Crystal & Space group & Functional & Remark & Result \\
\hline
ordered Mg0.75Hg0.25Te & P-43m & r2SCANh & - & theoretical smallest direct gap 2.040 eV \\
Fe-Ru-Ir compound FeRuIr6 & Cmmm & DFT-PBEsol & not the ground state & theoretical band gap 0.00 eV \\